DFT results

| Compound | Space group | System | Theory | Result |
|---|---|---|---|---|
| infinite-layer LaNiO₂ | - | (001) biaxial strain, ε = -1.6% | HSEsol | density of states within about 0.2 eV of the Fermi energy 0.079 states/eV per atom; near-E_F spin polarization 66.75 %; maximum site-projected spin moment 0.952 μB |
| K₂CaGeO₄ | No. 82 | - | r2SCAN | average electron effective mass 0.45 m_0 |